Simulation summary

r²SCAN+rVV10 run on trigonal Ag2TiNbS4 (P3, #143) finished: atomic volume = 18.6 Å³/atom
r²SCAN run on orthorhombic LuSc3Mo2N6 (C222, #21) finished: atomic volume = 11.1 Å³/atom
r²SCAN+rVV10 run on orthorhombic GaS2 (Ima2, #46) finished: atomic volume = 22.6 Å³/atom
r²SCAN run on tetragonal Mn2Si (P4/nmm, #129) finished: atomic volume = 13.7 Å³/atom